DFT results

Q: What does SCAN give for As₂Ga₃O₁₂P (No. 5) (remark: doubtful: it includes the strain energy of another functional's geometry)?
A: The ΔE_mix vs. P3121 GaPO₄ and P3121 GaAsO₄ is 1.104 meV per atom.